Calculated properties

CoSi(BO3)2 in #148, at 300 K by r2SCAN+U -> upper cut-off frequency enclosing 50% of the integrated spectral thermal conductivity κ(ω) 126 cm⁻¹, upper cut-off frequency enclosing 90% of the integrated spectral thermal conductivity κ(ω) 324 cm⁻¹
Cu6Sn5 in C2/c, at 300 K by r2SCAN meta-GGA -> median mean free path of heat-carrying phonons 19 nm, median vg of heat-carrying phonons 2.1 km/s, median relaxation time τ of the heat carriers 8.2 ps
Al4As2O9 in #55 by r2SCAN meta-GGA -> calculated lowest direct bandgap 4.45 eV
wolframite-type gallium orthotantalate, valence-band holes by r2SCAN with spin–orbit coupling -> (PF/τ)_max (300 K) 32 ×10¹⁰ W/(m K² s), (PF/τ)_max (600 K) 45 ×10¹⁰ W/(m K² s), (PF/τ)_max (900 K) 46 ×10¹⁰ W/(m K² s)
Cu2GaBS4 in #82, electron carriers by r2SCAN with spin–orbit coupling -> Seebeck coefficient at 300 K and a carrier concentration of 1e+18 cm⁻³ -499 μV/K, Seebeck coefficient at 300 K and a carrier concentration of 1e+19 cm⁻³ -305 μV/K, Seebeck coefficient at 300 K and a carrier concentration of 1e+20 cm⁻³ -139 μV/K, Seebeck coefficient at 300 K and a carrier concentration of 1e+21 cm⁻³ -56 μV/K
gadolinium disilicate in #62 by r2SCAN meta-GGA -> one-dimensional rms displacement of Gd atoms at 0 K 0.032 angstrom, one-dimensional rms displacement of Si atoms at 0 K 0.040 angstrom, one-dimensional rms displacement of O atoms at 0 K 0.057 angstrom
NbVO4 in #12 by r2SCAN+U (remark: without LO-TO splitting) -> ω_max(Γ) 856 cm⁻¹
MnGaAlSe4 in #82 by r2SCAN+rVV10 -> pressure dependence ∂νi/∂P of the highest-frequency vibration 5.8 cm-1/GPa, mode Grüneisen parameter γ of the highest optical phonon 0.67, γ_min for phonon modes with ω ≥ 50 cm-1 -0.2, volumetric elastic modulus 42 GPa